1. BGO (BGO): DFT (r2SCAN) r2SCAN band gap before spin-orbit correction 4.18 eV; vs experimental value: band gap 4.1 eV (eulytite, 298 K, approximate value)
2. CaCeO2Te (space group I4mm, tetragonal): DFT (r2SCAN) r2SCAN band gap before spin-orbit correction 0.58 eV
3. NH4BH4 (space group Pma2, orthorhombic): DFT (r2SCAN) r2SCAN band gap before spin-orbit correction 6.14 eV
4. KNa3Au2As2 (space group Pm, monoclinic): DFT (r2SCAN) r2SCAN band gap before spin-orbit correction 0.72 eV
5. Sn5TeSe4 (space group I4): DFT (r2SCAN) r2SCAN band gap before spin-orbit correction 0.46 eV; vs experimental value: SnSe0.8Te0.2 (alloy, Pnma): optical gap 0.6 eV (298 K, Te content approximately 20%, near solubility limit)
6. C4H8N4O2 (space group P-1, triclinic): DFT (r2SCAN) r2SCAN band gap before spin-orbit correction 4.08 eV
7. Li2NiH6 (space group Fm-3m, cubic): DFT (r2SCAN) r2SCAN band gap before spin-orbit correction 2.67 eV
8. C11H13BrO (space group P2_1, monoclinic): DFT (r2SCAN) r2SCAN band gap before spin-orbit correction 4.06 eV
9. Ba2OAtF (space group C2/m, monoclinic): DFT (r2SCAN) r2SCAN band gap before spin-orbit correction 3.42 eV
10. C13H8BrNOS (space group P2_1, monoclinic): DFT (r2SCAN) r2SCAN band gap before spin-orbit correction 2.50 eV
11. GeSb4S7 (space group P-3m1, trigonal): DFT (r2SCAN) r2SCAN band gap before spin-orbit correction 0.59 eV
12. C30H22Br8Cd2N4O12 (space group P-1, triclinic): DFT (r2SCAN) r2SCAN band gap before spin-orbit correction 3.58 eV
13. ZnBeSe2 (space group Cm, monoclinic): DFT (r2SCAN) r2SCAN band gap before spin-orbit correction 3.02 eV
14. KH2S4 (space group P1, triclinic): DFT (r2SCAN) r2SCAN band gap before spin-orbit correction 1.89 eV
15. cubic perovskite barium tin oxide: DFT (r2SCAN) r2SCAN band gap before spin-orbit correction 1.56 eV; vs experimental value: band gap 3.0 eV (cubic perovskite, indirect, approximate)
16. AgMoSbO6 (space group P-31c, trigonal): DFT (r2SCAN) r2SCAN band gap before spin-orbit correction 0.43 eV
17. Ag2InAsS4 (space group P1): DFT (r2SCAN) r2SCAN band gap before spin-orbit correction 0.92 eV
18. MgGaAlSe4 (space group I-4, tetragonal): DFT (r2SCAN) r2SCAN band gap before spin-orbit correction 2.85 eV
19. YMgCuP2 (space group P3m1, trigonal): DFT (r2SCAN) r2SCAN band gap before spin-orbit correction 0.39 eV
20. Cs2LaBiS4 (space group P2/m, monoclinic): DFT (r2SCAN) r2SCAN band gap before spin-orbit correction 2.23 eV
21. Cs3Y3ZrSe8 (space group R-3m, rhombohedral): DFT (r2SCAN) r2SCAN band gap before spin-orbit correction 1.72 eV
22. Ca2ThH8 (space group Immm, orthorhombic): DFT (r2SCAN) r2SCAN band gap before spin-orbit correction 1.94 eV
23. K2LaIO6 (space group Fm-3m, cubic): DFT (r2SCAN) r2SCAN band gap before spin-orbit correction 3.22 eV
24. Cs2SrP2O6 (space group R-3m, rhombohedral): DFT (r2SCAN) r2SCAN band gap before spin-orbit correction 5.57 eV